PBE+D3(BJ) predicts that Ga4TeSeS2 [P3m1] has a formation energy of -0.53 eV atom⁻¹.
PBE+U gives Ag4MnSeO6 [C2/c] a formation energy of -0.84 eV atom⁻¹.
DFT-PBEsol gives Ga2Al2PSb3 [R3m] a formation energy of -0.13 eV atom⁻¹.
PW91 gives Cd6Se5Te [R3] (remark: doubtful: it includes the strain energy of another functional's geometry) a formation energy of -0.57 eV atom⁻¹.
DFT-PBEsol predicts that InAl2Sb2As [Imm2] has a formation energy of -0.17 eV atom⁻¹.
DFT-PBE gives La2FeAlO6 [Fm-3m] (remark: doubtful: it includes the strain energy of another functional's geometry) a formation energy of -2.87 eV atom⁻¹.
DFT (LDA) predicts that WSnSe4 [Pmn21] has a formation energy of -0.28 eV atom⁻¹.
DFT-PBEsol gives Ta2NbP3 [P-62c] a formation energy of -0.43 eV atom⁻¹.
MACE-MPA-0 (machine-learned potential) predicts that La2Ag3Ni3Al4 [Amm2] has a formation energy of -0.40 eV atom⁻¹.
DFT-PBEsol predicts that niobium(V) oxide (Nb2O5) [Pmmn] has a formation energy of -2.70 eV atom⁻¹. Experimentally, Nb2O5 (α, P2/m) has a formation enthalpy of -1902 kJ/mol (298 K).
DFT-PBEsol gives Ce2TiO6 [P-3m1] a formation energy of -3.22 eV atom⁻¹.
DFT-PBE gives SnGe [P3m1] a formation energy of 0.08 eV atom⁻¹.
DFT-PBE predicts that Ta2Si3C2Ge3 [R3m] has a formation energy of 0.32 eV atom⁻¹.
DFT (LDA) predicts that gallium telluride (GaTe) [R3m] has a formation energy of -0.31 eV atom⁻¹. In experiments on GaTe (C2/m), the formation enthalpy is -78.8 kJ/mol (298 K, calorimetry).
DFT (r2SCAN) predicts that gallium bismuthide (GaBi) [R-3m] has a formation energy of 0.29 eV atom⁻¹.
RPBE gives Ni2In-type Mg2Sn [P63/mmc] (remark: doubtful: it includes the strain energy of another functional's geometry) a formation energy of -0.09 eV atom⁻¹. Measurements on Mg2Sn (Fm-3m) find a formation enthalpy of -18.3 kcal/mol (298 K).